We ran scalar-relativistic CCSD(T) on an isolated pair of neutral In and Re atoms (lowest electronic state found, relative to the separate atoms) (remark: not checked against measurements) and found that its interaction energy (1 Å apart) is 282.0 eV. When a W substitutional on In in indium gallium zinc oxide InGaZnO4 (#10) (cations ordered, In site, first shell of 6 O with mean distance 2.19 Å, m_tot = 0 μB at q = +3 and 1 μB at q = +2) is calculated with DD-r²SCAN, the mass-weighted displacement ΔQ between the charge states (+3/+2) is 7.71 amu^½ Å and the largest displacement of an atom between the charge states (+3/+2) is 0.51 Å. When antisite N on the Si sublattice in beta-Si3N4 (#176) (most favourable atomic arrangement for each defect charge) is calculated with DD-r²SCAN (remark: the supercell may bias an open shell's anisotropy; not checked against measurements), the lowest principal value of the elastic dipole (positive if it expands the crystal) (charge 0) is -17.6 eV, the middle principal value of the elastic dipole (positive if it expands the crystal) (charge 0) is -13.0 eV and the highest principal value of the elastic dipole (positive if it expands the crystal) (charge 0) is 2.7 eV. We ran B2GP-PLYP-D3(BJ)//ωB97X-D3(BJ) on the gas-phase dissociation LaOCl → LaO + Cl (remark: not checked against measurements) and found that its bond dissociation energy at 0 K is 4.89 eV. We ran DLPNO-CCSD(T)/CBS//B3LYP-D4 plus ωB97M-V/SMD solvation on the reaction of the OH⁻ anion with Si(NH2)3–NHCH3 (model compound for SiCN) that cleaves the Si–N linkage in water (extra explicit waters: 3, etchant: 1 M, mechanism: associative) (remark: this method missed its lab check; the change with temperature is unreliable; ωB97M-V's Si-N barriers are far below those from measured etch rates) and found that its log10 of the Eyring rate per bond in s⁻¹ (80 °C, 1 mol/L of etchant) is -0.6. We ran r²SCAN molecular dynamics on the recoil ejection of O from the surface of fluorinated monoclinic HfO2(001), with 7.6 bridging F per nm² (T = 0 K, cell area A = 1.06 nm², outward recoil ⊥ surface, O bound to 3 substrate Hf atoms, height −1.71 Å relative to the topmost atom) (remark: not checked against measurements) and found that its threshold recoil energy is 11.8 eV and its ratio of the threshold recoil energy to the frozen-atom removal energy is 1.19. We ran ωB97M-V/SMD//B3LYP-D4 on water attack on Si(OH)3-OH with Si–O bond rupture under aqueous conditions (in neat water with 3 additional explicit waters, associative route) (remark: this method missed its lab check) and found that its electronic energy of the third intermediate relative to the separated reactants (adduct) is -3.2 kJ/mol, its electronic energy of the fourth transition state relative to the separated reactants (Si-O breaks) is 1.0 kJ/mol and its electronic energy of the product complex relative to the separated reactants is -42.8 kJ/mol. When an O atom (bonded to 2 In and 1 Ga at 1.82 to 2.09 Å) in amorphous mixed oxide of indium, gallium and zinc in the atomic proportions 1:1:2 (quenched sample no. 5, free of defects) is calculated with HSE06 on r²SCAN geometries (remark: such values missed their lab check; a learned potential made the glass), the quadrupole coupling C_Q of ¹⁷O is 5.64 MHz. When aqueous-phase Sn–O bond scission by HF + H3O⁺ in the SnO2 model cluster Sn(OH)3-OSn(OH)3 (reactants plus 3 explicit H2O, preformed etchant complex conc. 1 M, incoming group attaches to the metal first) is calculated with ωB97M-V/C-PCM//B3LYP-D4 (remark: this method missed its lab check; the metal has fewer neighbors than in many solids, so may react far more easily than its film; the metal may hold too few waters; ωB97M-V's barriers on metals are below measured ones; forms with a further bridge, which can be much lower, were left out), the Gibbs energy barrier at 25 °C (largest rise from the reactants or any minimum reached first) is 46.1 kJ/mol and the log10 of the Eyring rate per bond in s⁻¹ (25 °C, 1 mol/L of preassociated etchant) is 4.7. When an In atom (neighbours O at 2.12, 2.12, 2.14, 2.16, 2.29 and 2.36 Å; nearest metal Ga at 3.05 Å; 3.98 Å from the defect) at an O vacancy (charge +2; the missing O was bonded to 2 In and 2 Ga; nearest metals In at 2.2 Å, Ga at 2.4 Å, In at 2.5 Å, Ga at 2.6 Å and Ga at 3.4 Å) in amorphous In-Ga mixed oxide with a molar In-to-Ga ratio of 3:1 is calculated with r²SCAN ΔSCF (remark: not checked against measurements; a learned potential made the glass; includes a lasting rearrangement of the glass; without the cell's charged background, about 0.2 eV higher per unit of positive charge), the core-level In 3d binding-energy shift (relative to its element's mean in the defect-free film) is -0.08 eV. We ran PBE0-D3(BJ)//ωB97X-D3(BJ) on Cl⁻ formation from gaseous ZnHCl by electron-induced ion-pair dissociation, leaving ZnH⁺ (remark: not checked against measurements) and found that its thermochemical threshold energy at 0 K is 8.97 eV. We ran PBE0-D3(BJ) on gaseous RhCp(CO)(OH2) and found that its shortest Rh-C distance (centre to ligand) is 1.812 Å, its longest Rh-C distance (centre to ligand) is 2.312 Å, its Rh-O distance (centre to ligand) is 2.206 Å, its intrinsic atomic orbital charge on the central Rh is 0.49 e and its Bader charge on the central Rh is 0.43 e. When the loss of one F atom from adsorbed Al(CH3)3F to the Mo(321) surface, leaving Al(CH3)3* and F* is calculated with harmonic transition-state theory on RPBE//rev-vdW-DF2 (remark: a bond is so stretched that an adsorbate may be little more than its pieces; only an estimate, as no saddle converged), the log10 of the forward rate constant in s⁻¹ (200 °C) is 10.0, the log10 of the forward rate constant in s⁻¹ (300 °C) is 10.6 and the log10 of the forward rate constant in s⁻¹ (400 °C) is 11.0. We ran r²SCAN+rVV10 on Al:Hf0.5Zr0.5O2, tetragonal P42/nmc, 6.25% cation-site substitution with 1.56% compensating and 3.12% additional uncompensated O-site vacancies (0 GPa, Hf15Zr15Al2O61 quasirandom supercell, single configuration) and found that its effective coordination number of Al is 4.0, its mean bond length of Al is 1.821 Å, its effective coordination number of Hf is 6.4, its mean bond length of Hf is 2.123 Å, its effective coordination number of Zr is 6.2 and its mean bond length of Zr is 2.150 Å. When the gas-phase reaction BiEt → Bi + Et is calculated with PBE0-D3(BJ), the Bi-C distance to the leaving ligand in the reactant is 2.271 Å, the total Wiberg-Mayer bond order to the leaving ligand is 0.96, the relaxed force constant of the bond that breaks is 165 N/m, the Bader charge on the leaving ligand in the reactant is -0.28 e and the electronic dissociation energy to unrelaxed fragments is 204 kJ/mol. When interstitial B in Co (#225) (ferromagnetic state, in equilibrium with 1 bar B2H6 and 1 bar H2, in the absence of compound formation) is calculated with r²SCAN on rescaled RPBE geometries (remark: the same calculation in RPBE missed its lab check on heats of solution; this functional tends to overestimate metals' moments; beyond the dilute limit, so only a formal value), the log10 of the solubility in B atoms per host atom (800 °C) is -0.7.